First-principles data

oxygen vacancy with incorporated nitrogen near the interface between amorphous HfO2 and the amorphous In3GaZn2O8 beneath it, d_int = 0.1 Å (in a-HfO2, from interface #1) by TASK (remark: one site in one model; shallow levels aren't counted; includes a wider rearrangement of the stack) => stable defect charge at E_F − E_V = 0, with E_V that of a-In3GaZn2O8 4 e, stable charge state at the CBM of amorphous In3GaZn2O8 -1 e